Within LAK, ordered Hg₀.₈Zn₀.₂Se(11-20) (R3m) (6.4 Å film) (remark: doubtful: it includes the strain energy of another functional's geometry) is found to have an E_surf of 0.23 J m-2.